{"formula": "Pb3P2As4Cl4", "sg": "P3m1", "xc": "r²SCAN+rVV10", "remark": "doubtful: it includes the strain energy of another functional's geometry", "enthalpy of formation [eV per atom]": -0.2}
{"formula": "Gd2SiMoO8", "sg": "I-4", "xc": "PBEsol", "enthalpy of formation [eV per atom]": -3.0}
{"formula": "Zn3HgSSe2Te", "sg": "Pm", "xc": "rSCAN", "remark": "doubtful: it includes the strain energy of another functional's geometry", "enthalpy of formation [eV per atom]": -0.6}
{"formula": "Fe2Pt3Pd3", "sg": "P4mm", "xc": "PBEsol", "enthalpy of formation [eV per atom]": -0.1}
{"formula": "Sc4InN5", "sg": "R-3m", "xc": "PBEsol", "remark": "doubtful: it includes the strain energy of another functional's geometry", "enthalpy of formation [eV per atom]": -1.6}
{"formula": "HgZnOSe", "sg": "P3m1", "xc": "PBEsol", "enthalpy of formation [eV per atom]": -0.4}
{"formula": "Na2MnZnSb2", "sg": "P-4m2", "xc": "SevenNet-0 (machine-learned potential)", "enthalpy of formation [eV per atom]": -0.2}
{"formula": "AuCoSe2", "sg": "Amm2", "xc": "PBEsol", "remark": "doubtful", "enthalpy of formation [eV per atom]": 0.2}
{"formula": "InGa3AlPAs4", "sg": "Cm", "xc": "r2SCAN", "enthalpy of formation [eV per atom]": -0.5}
{"formula": "Ta2Mo", "sg": "Fmmm", "xc": "PET-OMAD-S (machine-learned potential)", "enthalpy of formation [eV per atom]": -0.1}
{"formula": "LaPt3", "sg": "Pm-3m", "xc": "PBEsol", "enthalpy of formation [eV per atom]": -0.8}
{"formula": "NaGaF4", "sg": "I-4m2", "xc": "revPBE", "enthalpy of formation [eV per atom]": -2.5}
{"formula": "Pb4SSe3", "sg": "Pmmm", "xc": "PET-OMAD-S (machine-learned potential)", "enthalpy of formation [eV per atom]": -0.5}
{"formula": "SiZr2NbO8", "sg": "P-4m2", "xc": "MACE-MPA-0 (machine-learned potential)", "enthalpy of formation [eV per atom]": -2.8}
{"formula": "TiNiSi4", "sg": "R-3m", "xc": "PBEsol", "enthalpy of formation [eV per atom]": -0.4}
{"formula": "Ga2PAs", "sg": "P-4m2", "xc": "PBEsol", "enthalpy of formation [eV per atom]": -0.3}